Simulation summary

We ran HSE06 on L12 FePt3 (space group Pm-3m) (remark: not the ground state) and found that its electronic density of states near the Fermi level (within about 0.4 eV) is 0.375 states/eV per atom, its spin polarisation in the vicinity of the Fermi level is -15.96 % and its maximum atom-resolved spin moment is 3.852 μ_B. In the lab, it shows an ordered moment of 3.3 μB (Cu3Au type, for Fe, atomically ordered, neutron diffraction).
We ran optB88-vdW on Ag3O (space group P-31m) and found that its electronic density of states near the Fermi level (within about 0.4 eV) is 0.228 states/eV per atom.
We ran GGA-PBEsol on GeSi9C2 (space group Pmm2) (+1.6% uniaxial strain along [100]) and found that its electronic density of states near the Fermi level (within about 0.4 eV) is 0.069 states/eV per atom, its E_strain is 1.774 meV/atom and its uniaxial stress (tension positive) is 2.182 GPa.
When FeCo5 (space group P-62m) is calculated with PBEsol+SOC, the electronic density of states near the Fermi level (within about 0.4 eV) is 1.303 states/eV per atom, the maximum atom-resolved spin moment is 2.358 μ_B, the magnitude of the largest atomic orbital magnetic moment is 0.081 μ_B and the ΔH_mix from the P63/mmc end members Co and Fe is 34.64 meV/atom.
We ran GGA-PBEsol on La4SnSe2S (space group I4/mmm) and found that its electronic density of states near the Fermi level (within about 0.4 eV) is 0.474 states/eV per atom, its arithmetic mean of the Voigt and Reuss shear moduli is 36.25 GPa, its Young's modulus (Voigt–Reuss–Hill average) is 92.66 GPa, its elastic stiffness c11 is 168.4 GPa, its elastic stiffness c12 is 17.65 GPa and its elastic stiffness c13 is 17.96 GPa.
We ran HSE03 on molybdenum hemicarbide (Mo2C) (space group P-3m1) and found that its electronic density of states near the Fermi level (within about 0.4 eV) is 0.461 states/eV per atom.
When PdAg (space group Pmma) is calculated with rSCAN, the electronic density of states near the Fermi level (within about 0.4 eV) is 0.509 states/eV per atom.
We ran MS-PBEl on PtIn2 (space group Fm-3m) (remark: doubtful) and found that its electronic density of states near the Fermi level (within about 0.4 eV) is 0.338 states/eV per atom.
We ran GGA-PBEsol on Fe6BSiGe (space group P-6) and found that its electronic density of states near the Fermi level (within about 0.4 eV) is 0.681 states/eV per atom, its spin polarisation in the vicinity of the Fermi level is -41.69 %, its arithmetic mean of the Voigt and Reuss shear moduli is 96.31 GPa, its Young's modulus (Voigt–Reuss–Hill average) is 250.9 GPa, its maximum zone-centre vibrational frequency of the computational cell is 624.9 cm^-1 and its maximum atom-resolved spin moment is 2.221 μ_B.
When Pd8SnGe (space group C2/m) is calculated with SCAN+rVV10, the electronic density of states near the Fermi level (within about 0.4 eV) is 0.459 states/eV per atom.
We ran WC on titanium(II) oxide (TiO) (space group P-6m2) and found that its electronic density of states near the Fermi level (within about 0.4 eV) is 0.104 states/eV per atom.
When rock-salt zirconium mononitride (space group Fm-3m) is calculated with rev-vdW-DF2, the electronic density of states near the Fermi level (within about 0.4 eV) is 0.328 states/eV per atom.
We ran LDA on Pt3STe3Se2 (space group R3) and found that its electronic density of states near the Fermi level (within about 0.4 eV) is 0.334 states/eV per atom.
We ran HSE06 on ZrVAs (space group Fmmm) and found that its electronic density of states near the Fermi level (within about 0.4 eV) is 0.393 states/eV per atom and its maximum zone-centre vibrational frequency of the computational cell is 319.3 cm^-1.
When Mg2CoCu3 (space group R-3m) is calculated with optB86b-vdW, the electronic density of states near the Fermi level (within about 0.4 eV) is 0.866 states/eV per atom.
We ran TPSS on Ag4Cu3AuSb4 (space group I-42m) and found that its electronic density of states near the Fermi level (within about 0.4 eV) is 0.315 states/eV per atom.